First-principles data

| crystal | space group | system | theory | remark | result |
|---|---|---|---|---|---|
| β-trisilicon tetranitride | - | N-site C (C_N) (site 1 of 2), 1 out of 16 | PBEsol | - | calculated HOMO-LUMO gap 0.192 eV |
| W2Mo2S7Te | P3m1 | neutral Mo-on-W antisite (next to 6 S), 36-atom cell | r²SCAN+D3(BJ)-ATM | - | calculated HOMO-LUMO gap 0.051 eV |
| SnGeO2 | P4/nmm, #129 | neutral vacant O site (Va_O) (next to 4 Ge), 32-atom supercell | HSE06@PBE | - | calculated HOMO-LUMO gap 0.502 eV |
| HgZnTe2 | P-4m2, #115 | Te-site Bi (Bi_Te), dopant: Bi, 12.5% | PBEsol | - | calculated HOMO-LUMO gap 0.000 eV |
| InGe14Si3 | P31m | close pair | r2SCAN | - | calculated HOMO-LUMO gap 0.000 eV |
| ferroelectric LiTaO3 | R3c | Ru substituting for Ta, 1 in 8 | HSE06+D3(BJ) | - | calculated HOMO-LUMO gap 2.634 eV; total spin moment ms of the cell 3 μB; maximum atom-resolved spin moment 1.579 μB |
| Pb5S4Te | I4/m, #87 | - | PBEsol | - | calculated HOMO-LUMO gap 0.180 eV |
| Ge3Si | P-6m2, #187 | Si-site Sb (Sb_Si), dopant: Sb, 25% | WC | - | calculated HOMO-LUMO gap 0.000 eV |
| CdHg2Te3 | Cm, #8 | - | LDA | - | calculated HOMO-LUMO gap 0.000 eV |
| Na4MnFeCl8 | P2/m, #10 | - | optB86b-vdW+U | - | calculated HOMO-LUMO gap 3.857 eV |
| Mo2STe3 | P-3m1, #164 | S-site P (P_S), dopant: P, 16.7% | LAK | - | calculated HOMO-LUMO gap 0.000 eV |
| Zn2PBr | R3m, #160 | with +1% equibiaxial strain parallel to (0001) in the ordered crystal's frame | PBE | - | calculated HOMO-LUMO gap 0.064 eV |
| Sn2S3Se | R-3m, #166 | Sn-site Sb (Sb_Sn) (next to 6 S), dopant: Sb, 6.25% | PBEsol | - | calculated HOMO-LUMO gap 0.000 eV |
| CuAu-ordered InGaSb2 | P-4m2 | Al substituting for Ga, 1 in 8 | PBEsol | - | calculated HOMO-LUMO gap 0.000 eV |
| BiSc3Se2Te3S | - | neutral vacant Sc site (Va_Sc) (next to 3 Se and 3 Te) in a sheet, 20-atom supercell | HSE06 | - | calculated HOMO-LUMO gap 0.000 eV |
| Mo2SSe2Te | P3m1, #156 | Se-site Br (Br_Se) (site 1 of 2), 1 out of 8 | LDA | - | calculated HOMO-LUMO gap 0.000 eV |
| ZnF2 | Pbcn | Cu substituting for Zn, 25% Cu | r²SCAN0+D4 | - | calculated HOMO-LUMO gap 6.043 eV; total spin moment ms of the cell 1 μB; maximum atom-resolved spin moment 0.865 μB |
| AgCu8N3 | Cmmm | - | PBEsol | - | calculated HOMO-LUMO gap 0.000 eV |
| WCrS4 | P-6m2, #187 | neutral vacant S site (Va_S) (next to 3 Cr), 24-atom supercell | PBE | doubtful: the moment doesn't fit the electron count, so bands are partly filled on this k-mesh | calculated HOMO-LUMO gap 0.000 eV |
| HfSi3O8 | C2, #5 | neutral Si self-interstitial (Si_i), 24-atom supercell | HSE06@PBE | - | calculated HOMO-LUMO gap 3.330 eV |
| tellurium-I | - | - | PBE | - | calculated HOMO-LUMO gap 0.192 eV |
| CdZnSSe | P3m1 | Bi substituting for Se (next to 3 Cd and 1 Zn), 1 in 8 | HSE06 | doubtful: the step to a band edge, which was taken from another method's bands, may not hold here | calculated HOMO-LUMO gap 0.000 eV |
| In2GaAsSb2 | P3m1, #156 | Sb-site Te (Te_Sb) (next to 1 Ga and 3 In), 1 out of 12 | SCAN | - | calculated HOMO-LUMO gap 0.000 eV |
| NbOCl3 | P-421m | N substituting for O, 25% N | LDA | - | calculated HOMO-LUMO gap 0.000 eV |
| BiSb5Se3Te6 | P1, #1 | neutral Bi-on-Te antisite (Bi_Te) (site 3 of 6), 30-atom supercell | PBE+D3(BJ) | - | calculated HOMO-LUMO gap 0.000 eV |
| SnSi7 | R3, #146 | neutral vacant Sn site (Va_Sn), 32-atom supercell | PBEsol | - | calculated HOMO-LUMO gap 0.000 eV |
| W3MoS4Te4 | P3m1 | neutral Mo interstitial, 36-atom cell | PBE | - | calculated HOMO-LUMO gap 0.000 eV |
| stannic selenide | I41/amd, #141 | Sn-site Bi (Bi_Sn), 1 out of 8 | SCAN | - | calculated HOMO-LUMO gap 0.000 eV |
| CaCl2-type TiO2 | Pnnm | N substituting for O, under -1.5% of biaxial strain in the (100) plane, 1 in 32 | r2SCAN | - | calculated HOMO-LUMO gap 1.332 eV |
| wurtzite InN | P63mc | neutral In vacancy, 36-atom cell | PBEsol | - | calculated HOMO-LUMO gap 0.000 eV |
| ferric antimonate | Cmmm, #65 | neutral vacant O site (Va_O) (next to 2 Fe and 1 Sb), 24-atom supercell | optB88-vdW | - | calculated HOMO-LUMO gap 0.075 eV |
| Sn2Ge3Si3 | P3m1, #156 | Ge-site As (As_Ge) (site 3 of 3), 1 out of 12 | r²SCAN+D3(BJ) | - | calculated HOMO-LUMO gap 0.000 eV |